Calculated properties

When orthorhombic CoNi3F8 (C222) (T/K = 300) is calculated with r2SCAN+U, the κ_lat is 6.3 W/mK, the k_L (no isotope scattering) is 6.4 W/mK, the phonon thermal conductivity κ_ph in grains of size 100 nm is 4.5 W/mK, the lattice thermal diffusivity is 2.3 mm²/s, the volumetric specific heat at constant volume is 2.81 MJ/(m³ K) and the heat-capacity-weighted anharmonic phonon linewidth as a percentage of frequency is 2.0.